According to r2SCAN+rVV10, F6 Ge1 Hg3 Te2 (C2/m, monoclinic) has an energy above the convex hull of 0.0 meV atom⁻¹, an E_coh of 3.10 eV atom⁻¹, a calculated density of 7.44 g cm⁻³ and a DFT+SOC formation energy of -1.712 eV atom⁻¹. At the r2SCAN+rVV10 level, Cl6 Fr3 La1 (P42/m, tetragonal) shows a mean Fr Bader volume of 41.9 Å^3, a mean La Bader volume of 20.4 Å^3 and a mean Cl Bader volume of 35.4 Å^3.